r²SCAN predicts that PbSi5N8 (R-3m) (remark: without LO-TO splitting) has a highest phonon wavenumber at q = 0 (without LO–TO splitting) of 902 1/cm.